Simulation summary

## Ba2HoNbO6 [Fm-3m]
r2SCAN results
volume: 15.1 Å³ per atom

## orthorhombic BaBr3CaCl4Cs4I [Amm2]
r2SCAN results
volume: 42.6 Å³ per atom

## tetragonal F2RuY2 [I4/mmm]
vdW-DF2 results
density of states within about 0.2 eV of the Fermi level: 0.217 states/eV per atom

## (010) orthorhombic Ge4NiPt5 surface [Amm2], film thickness 5.2 Å
MACE-MPA-0 (machine-learned potential) results
surface energy: 1.09 J/m²

## monoclinic Ga2S5 [C2/m]
LDA results
volume: 19.9 Å³ per atom

## Pt3NiSe8 [R-3m], P substituting for Se (next to 3 Pt), 1 in 32
rVV10 results
density of states within about 0.4 eV of the Fermi level: 0.318 states/eV per atom

## rhombohedral Ag3AuBa8 [R-3m], neutral silver vacancy (V_Ag), relative to the pure elements, supercell of 24 atoms
PET-MAD-S 1.6 (machine-learned potential) results
formation energy: 0.45 eV

## monoclinic IrNiSe4 [C2/m]
rVV10 results
density of states within about 0.4 eV of the Fermi level: 0.525 states/eV per atom

## SrPd2Si2 [I4/mmm], (100) surface, 10.7 Å film
HSEsol results
calculated band gap: 0.00 eV

## SrHfO3 [Cmcm]
optB88-vdW results
calculated widest gap near the Fermi level: 3.952 eV
calculated gap between filled and empty levels: 3.952 eV
experiment: SrHfO3 (cubic perovskite, Pm-3m): band gap 6.1 eV

## rhombohedral PS3Se4Y8 [R-3m], neutral selenium self-interstitial (Se_i), relative to the pure elements, supercell of 32 atoms
r2SCAN+SOC results
remark: doubtful: it includes the strain energy of another functional's geometry
formation energy: 2.59 eV

## GeTe2 [I-42d], (110) surface, 8.3 Å film
HSE06 results
calculated smallest direct gap: 0.526 eV

## tetragonal AlMg2NaSe4 [I-42m]
OFR2 results
mean electron effective mass: 0.22 electron masses

## orthorhombic Cd2Hg2SSe3 [Amm2]
HSE06 results
formation energy: -0.51 eV per atom

## MgY2ScC [P4/mmm], Hf substituting for Sc, 1 in 6
LDA results
density of states within about 0.4 eV of the Fermi level: 0.893 states/eV per atom

## (10-11) hexagonal CaMg3 surface [P6_3/mmc], film thickness 11.8 Å
PET-OMAD-S (machine-learned potential) results
surface energy: 0.67 J/m²

## monoclinic AgPt2Se4 [P2/m], chlorine at the selenium position (Cl_Se) (next to 1 Ag and 3 Pt), site fraction 1/16
optB88-vdW results
remark: doubtful: it includes the strain energy of another functional's geometry
substitution energy: 0.26 eV

## (110) cubic PPtRu surface [F-43m], film thickness 11.8 Å
LDA results
remark: doubtful
density of states within about 0.2 eV of the Fermi level: 0.552 states/eV per atom

## (100) monoclinic CrFe2Pd8 surface [C2/m], film thickness 13.2 Å
PBEsol results
remark: not the ground state
work function: 4.47 eV

## La2Co3RuGe4 [C222]
PBEsol results
density of states within about 0.4 eV of the Fermi level: 0.680 states/eV per atom
spin polarisation near the Fermi level: 10.79 %
largest spin moment on one atom: 0.525 μB

## (110) tetragonal Fe2Ni2PdPt surface [P4/mmm], film thickness 7.4 Å
r2SCAN results
mean distance to the nearest neighbour: 2.458 Å
distance between the film's outermost nuclei: 5.839 Å
shortest distance between two atoms: 2.366 Å

## PbCd2Hg2Se5 [P1], neutral Se vacancy (next to 1 Cd, 1 Hg and 2 Pb), 30-atom cell, from the pure elements
PET-MAD-S 1.6 (machine-learned potential) results
formation energy: 1.27 eV

## (010) orthorhombic Rh5V surface [Cmmm], film thickness 22.5 Å
PBEsol results
density of states within about 0.2 eV of the Fermi level: 0.904 states/eV per atom

## WC-type HfS
mBEEF results
density of states within about 0.4 eV of the Fermi level: 0.092 states/eV per atom

## trigonal Hf2S2Se4Zr [P-3m1], niobium at the zirconium position (Nb_Zr), site fraction 1/4
r2SCAN+D3(BJ) results
remark: doubtful
net spin moment of the cell: 1 μB
largest spin moment on one atom: 0.583 μB

## orthorhombic MoTa3 [Pmma]
PBEsol results
density of states within about 0.2 eV of the Fermi level: 0.922 states/eV per atom

## monoclinic As4Cd [P2_1/c], lead at the arsenic position (Pb_As) (4-fold site), site fraction 1/24
rMS-RPBEl results
remark: doubtful: it includes the strain energy of another functional's geometry
substitution energy: 0.59 eV

## CaRu2Zn2B [P4/mmm], Co substituting for Ru, 1 in 8
PBEsol results
density of states within about 0.4 eV of the Fermi level: 0.622 states/eV per atom

## Au4MnY, (110) film, thickness ~8 Å, Ag replacing the outermost Au atoms
r2SCAN results
density of states within about 0.2 eV of the Fermi level: 0.494 states/eV per atom
largest spin moment on one atom: 4.424 μB

## monoclinic La4Pd2Sn5 [C2/m]
r2SCAN results
volume: 27.5 Å³ per atom

## rhombohedral BiLiO6Sc2 [R3]
HSE06 results
calculated widest gap near the Fermi level: 3.732 eV
calculated gap between filled and empty levels: 3.732 eV

## cubic AlSb [F-43m], sodium at the aluminum position (Na_Al), site fraction 1/16
r2SCAN results
remark: doubtful: the moment doesn't fit the electron count, so bands are partly filled on this k-mesh
net spin moment of the cell: 0.889 μB
largest spin moment on one atom: 0.076 μB